First-principles data

Formula	Symmetry	Theory	Result
C18H20N2	#14	r2SCAN+rVV10	splitting of the top two valence bands 0.00 eV
Pd2Te3	#63	r2SCAN+rVV10	mean atomic volume 28.0 Å³ per atom
Cs6Au3H2Br	#12	r2SCAN+rVV10	formation enthalpy -0.52 eV/atom
MgAg3Au2	#155	r2SCAN meta-GGA	formation enthalpy -0.21 eV/atom